Simulation summary

Compound; Symmetry; System; Method; Remark; Result
YAG (Y3Al5O12); Ia-3d; interstitial Zn; r²SCAN; "the spin is unsure; a lower state may be missing"; "number of unpaired electrons in the +2 charge state 0.0; number of unpaired electrons in the +1 charge state 1; number of unpaired electrons in the 0 charge state 0.0; m_loc(Zn), q = +1, PAW-sphere projection 0.25 Bohr magnetons"
wurtzite BeO; P6_3mc; S substituting for O; r²SCAN; -; "number of unpaired electrons in the +4 charge state 0.0; number of unpaired electrons in the +3 charge state 1; number of unpaired electrons in the +2 charge state 0.0; number of unpaired electrons in the +1 charge state 1; number of unpaired electrons in the 0 charge state 0.0; number of unpaired electrons in the -2 charge state 0.0"
hexagonal La2O3; P-3m1; Cr substituting for La; r²SCAN; -; "number of unpaired electrons in the +3 charge state 0.0; number of unpaired electrons in the +2 charge state 1; number of unpaired electrons in the +1 charge state 2; number of unpaired electrons in the 0 charge state 3; number of unpaired electrons in the -1 charge state 4; number of unpaired electrons in the -2 charge state 5"
zinc-blende CdS; F-43m; As on Cd's site; r²SCAN; -; "number of unpaired electrons in the +3 charge state 0.0; number of unpaired electrons in the +2 charge state 1; number of unpaired electrons in the +1 charge state 0.0; m_loc(As), q = +2, PAW-sphere projection 0.10 Bohr magnetons"
sinoite (Si2ON2); -; Cu substituting for Si; r²SCAN; the spin is unsure; "number of unpaired electrons in the +1 charge state 2; number of unpaired electrons in the 0 charge state 3; number of unpaired electrons in the -1 charge state 2; number of unpaired electrons in the -2 charge state 1; number of unpaired electrons in the -3 charge state 0.0; m_loc(Cu), q = +1, PAW-sphere projection 0.67 Bohr magnetons"
ZnTe; F-43m; Zr on Zn's site; r2SCAN+rVV10; the spin is unsure; "number of unpaired electrons in the +2 charge state 0.0; number of unpaired electrons in the +1 charge state 1; number of unpaired electrons in the 0 charge state 2; number of unpaired electrons in the -1 charge state 3; m_loc(Zr), q = +1, PAW-sphere projection 0.65 Bohr magnetons; m_loc(Zr), q = 0, PAW-sphere projection 0.99 Bohr magnetons"
ferroelectric LiNbO3; R3c; Si substituting for O; r²SCAN; -; "number of unpaired electrons in the +6 charge state 0.0; number of unpaired electrons in the +4 charge state 0.0; number of unpaired electrons in the +2 charge state 0.0; number of unpaired electrons in the +1 charge state 1; number of unpaired electrons in the 0 charge state 0.0"
zinc-blende AlP; F-43m; Fe on Al's site; r²SCAN; -; "number of unpaired electrons in the 0 charge state 5; number of unpaired electrons in the -1 charge state 4; m_loc(Fe), q = 0, PAW-sphere projection 3.61 Bohr magnetons; m_loc(Fe), q = -1, PAW-sphere projection 3.25 Bohr magnetons"
alpha-AlF3; R-3c; La on Al's site; r²SCAN; the spin is unsure; "number of unpaired electrons in the +1 charge state 1; number of unpaired electrons in the 0 charge state 0.0"
anosovite-type Ta3N5; -; interstitial W atom; r²SCAN; "the spin is unsure; a lower state may be missing"; "number of unpaired electrons in the +6 charge state 0.0; number of unpaired electrons in the +3 charge state 1; number of unpaired electrons in the +2 charge state 0.0; m_loc(W), q = +3, PAW-sphere projection 0.56 Bohr magnetons"
β-SiC; -; Mn substituting for C; r²SCAN; -; "number of unpaired electrons in the +2 charge state 3; number of unpaired electrons in the +1 charge state 2; number of unpaired electrons in the 0 charge state 1; m_loc(Mn), q = +2, PAW-sphere projection 2.54 Bohr magnetons; m_loc(Mn), q = +1, PAW-sphere projection 1.93 Bohr magnetons; m_loc(Mn), q = 0, PAW-sphere projection 1.22 Bohr magnetons"
In3AlAs4; P-43m; P on Al's site, an ordered alloy; r2SCAN+rVV10; -; "number of unpaired electrons in the +2 charge state 0.0; number of unpaired electrons in the +1 charge state 1; number of unpaired electrons in the 0 charge state 0.0; m_loc(P), q = +1, PAW-sphere projection 0.10 Bohr magnetons"
GaAl7N8; Cm; interstitial Ru, an ordered alloy; r²SCAN; "the spin is unsure; a lower state may be missing"; "number of unpaired electrons in the +3 charge state 1; number of unpaired electrons in the +2 charge state 0.0; number of unpaired electrons in the +1 charge state 1; number of unpaired electrons in the -1 charge state 1; number of unpaired electrons in the -2 charge state 0.0; m_loc(Ru), q = +3, PAW-sphere projection 0.64 Bohr magnetons"
wurtzite ZnO; P63mc; P on O's site; r²SCAN; -; "number of unpaired electrons in the +4 charge state 1; number of unpaired electrons in the 0 charge state 1; number of unpaired electrons in the -1 charge state 0.0"
rhombohedral YOF; -; C substituting for O; r²SCAN; the spin is unsure; "number of unpaired electrons in the +6 charge state 0.0; number of unpaired electrons in the +4 charge state 0.0; number of unpaired electrons in the +2 charge state 2; number of unpaired electrons in the +1 charge state 1; number of unpaired electrons in the 0 charge state 2; number of unpaired electrons in the -1 charge state 1"
α-quartz SiO2; P3221; Re on Si's site; r²SCAN; the spin is unsure; "number of unpaired electrons in the +2 charge state 1; number of unpaired electrons in the +1 charge state 2; number of unpaired electrons in the 0 charge state 1; number of unpaired electrons in the -1 charge state 2; number of unpaired electrons in the -2 charge state 3; m_loc(Re), q = +2, PAW-sphere projection 0.70 Bohr magnetons"